Computed values

- Y₃Ag₃Ga₈ (C2/m), La replacing Y (17-fold site), 1 out of 6: HSE06 substitution energy -0.03 eV
- Ba₃LaS₄ (P2/c), neutral Ba vacancy (site 3 of 3), 32-atom supercell, referenced to the pure elements: PET-OMat-S (machine-learned potential) formation energy 2.16 eV